Compound	Symmetry	Case	Theory	Remark	Result
Mg3Zn2CdTe6	P31m	-	DFT-PBEsol	-	average volume per atom 31.6 Å³ per atom
ordered Li2Se0.25S0.75	Pm-3m, #221	-	DFT-PBE	-	density ρ 1.986 g/cm3; mean NN distance 2.493 angstrom; cell parameter a 5.778 angstrom; mean interatomic distance between sulfur and its 8 nearest neighbouring atoms 2.488 angstrom; mean interatomic distance between selenium and its 8 nearest neighbouring atoms 2.545 angstrom
CsInI2	P-3m1	(10-10) surface, 9.0 Å film	DFT-PBEsol	-	electron affinity 2.69 eV
intermetallic HfSn(001) surface	P213, #198	film thickness 8.4 Å	DFT-PBE	doubtful: it includes the strain energy of another functional's geometry	surface energy σ 1.18 J m-2
NbSiC2(11-20) surface	P63mc, #186	film thickness 6.4 Å	DFT (LDA)	doubtful	WF 3.83 eV
scandium aluminum nitride (Sc2AlN3)	I4/mmm, #139	-	revTPSS	-	average volume per atom 10.6 Å³ per atom
Mg4Zn3O7	C2/m	-	DFT-r2SCAN	-	hole conductivity effective mass (directional harmonic mean) 1.430 m_0
Cd4Zn2Se3Te3	Cm, #8	-	PET-MAD-S 1.6 (machine-learned potential)	-	ΔEf -0.67 eV/atom
CuZr2	I4/mmm	(110) surface, 6.8 Å film	DFT-PBEsol	-	mean NN distance 2.722 angstrom; vertical distance between the film's topmost and bottommost nuclei 4.384 angstrom; minimum distance between any two atoms 2.708 angstrom
nickel aluminum arsenide (Ni2AlAs)	Pmn21, #31	-	DFT-PBE	without LO-TO splitting	ω_max(Γ) 338 1/cm
ordered Ga0.5Al0.5As0.5Sb0.5(11-20) surface	P3m1, #156	film thickness 4.2 Å	HSEsol	-	calculated E_gap 2.27 eV
thorium disilicide (ThSi2)	I41/amd, #141	neutral silicon monovacancy (V_{Si}), Th-rich limit, 30-atom supercell	DFT-PBEsol	-	defect formation energy -0.52 eV
Si5C2Ge3	I-4m2	(100) surface, 7.1 Å film	rev-vdW-DF2	-	mean density of states in a window of roughly ±0.2 eV centred on EF 0.219 states/eV per atom
ordered Sc0.75In0.25N	P4/mmm, #123	-	DFT-PBEsol	-	average volume per atom 11.5 Å³ per atom
chromium phosphorus tetrasulfide (CrPS4)	C2/m, #12	2D sheet, 2-layer-thick film	DFT (LDA)	-	largest atomic spin magnetic moment 2.896 Bohr magnetons
kotulskite (palladium monotelluride)	P63/mmc, #194	substitutional silver on the palladium site (Ag_{Pd}), 1-in-16 replacement	DFT-r2SCAN	-	mean density of states in a window of roughly ±0.4 eV centred on EF 0.499 states/eV per atom